Computed values

At the DD-PBE0 on HSE06 geometries level, an iridium-on-hafnium substitution in monoclinic hafnium(IV) oxide (charge +2, spin 3/2, about C1 symmetry, nucleus: Hf with 7 O at 2.03 to 2.23 Å, 3.21 Å from the atom with the most spin) (remark: the ground state is unsure) shows a site spin magnetisation (Voronoi-cell integration) of 0.000 electrons.